We ran DFT-HSE06 on a neutral tellurium antisite on the selenium site (TeSe) (site 6 of 6) in ordered W0.25Mo0.75Se1.5Te0.5 [Cm, No. 8] (24 atoms per supercell) and found that its theoretical maximum gap around the Fermi energy is 1.260 eV and its theoretical HOMO-LUMO gap is 1.260 eV.